First-principles data

2H-NbTe2 was studied in r2SCAN+rVV10, where its bulk modulus equals 33 GPa.

orthorhombic AuGd2Rh (Amm2) was studied in r2SCAN meta-GGA, where its formation energy per atom equals -0.8 eV per atom.

Within r2SCAN meta-GGA, tetragonal MoTa3 (P4/nmm) is found to have a N(E_F) with SOC of 1.08 per eV per atom.

Within r2SCAN shifted to the HSE06 gap, NdB3O6 (C2/c) (remark: 4f levels left out) is found to have a direct absorption onset at α = 1 μm⁻¹ of 7.63 eV, a computed E_onset − E_g of 0.25 eV, a direct absorption onset at α = 10 μm⁻¹ of 8.33 eV, a direct absorption coefficient at 589 nm of 0.00 per μm and an ideal solar cell efficiency η (thickness L = 0.5 μm, direct absorption) of 0.0 %.

Within r2SCAN+rVV10, orthorhombic As4TeY5 (Immm) is found to have a C44 of 40.0 GPa, a C55 of 84.3 GPa and a C66 of 41.1 GPa.

VNi12Ge3 (P4/mmm) was studied in r2SCAN meta-GGA, where its bulk modulus equals 220 GPa.

Within r2SCAN+U, Ba2MnB6O12 (R-3) is found to have a saturation magnetization of 0.24 T.

cubic CoPtV6 (Pm-3) was studied in r2SCAN meta-GGA, where its average Bader volume of V equals 11.0 Å³, its average Bader volume of Co equals 16.4 Å³ and its average Bader volume of Pt equals 21.9 Å³.